reaction Ru(MeCp)* + O* → Ru* + cyclo[C(CH3)(O)CHCHCHCH]* on Ru(0001); r2SCAN+rVV10//rev-vdW-DF2 (remark: the same calculation in rev-vdW-DF2 missed its lab check; only an estimate, as no saddle converged); ΔE‡ from the separately adsorbed reactants 1.73 eV
reaction Mo(CH2CHCH2)Cp(CO)2* + H* → Mo(CH2CHCH2)(CO)2* + CpH* on Mo(321); r2SCAN+rVV10//rev-vdW-DF2 (remark: the same calculation in rev-vdW-DF2 missed its lab check; the barrier may be far too high, as the path may not begin at the reactant's lowest pose; only an estimate, as no saddle converged); ΔE‡ from the separately adsorbed reactants 3.10 eV